Calculated properties

Calculations on an H atom (neighbours Zn at 1.65 Å (which has 3 O), Zn at 1.82 Å (3 O); nearest O at 2.68 and 2.74 Å) at an O vacancy holding one H (charge 0; as H on metal; the missing O was bonded to 1 In and 3 Zn; nearest metals Zn at 1.7 Å, Zn at 1.9 Å, Zn at 2.6 Å, In at 2.7 Å and Ga at 3.2 Å) in am-InGaZnO4 with HSE06 on r2SCAN geometries (remark: not checked against measurements; a learned potential made the glass; this form is never the stable one in HSE06) yield an isotropic ¹H hyperfine coupling of 3.6 MHz, a principal ¹H hyperfine value (smallest in size) of 2.5 MHz, a principal ¹H hyperfine value (middle in size) of 2.8 MHz and a principal ¹H hyperfine value (largest in size) of 5.6 MHz.